Computed values

When Cu2ZnB2S5 [C2] is calculated with hybrid DFT (HSE06), the computed E_g^dir is 3.34 eV, the density ρ is 4.08 g/cm^3 and the formation energy with respect to competing phases is 42 meV per atom.